Task: estimate the PBEsol result for magnesium orthosilicate (space group P-3m1).
Answer: formation energy -2.83 eV atom⁻¹
In the lab, Mg2SiO4 (Pnma) shows a formation enthalpy of -2174 kJ/mol (298 K).

Task: estimate the rMS-RPBEl result for Ag6As2O6SeS (space group R3).
Answer: formation energy -0.23 eV atom⁻¹

Task: estimate the r²SCAN result for In4NSb2As (space group Pmm2).
Answer: formation energy -0.05 eV atom⁻¹

Q: What does PBEsol give for Ta4Ga2CN (space group P-3m1)?
A: The formation energy is -0.64 eV atom⁻¹.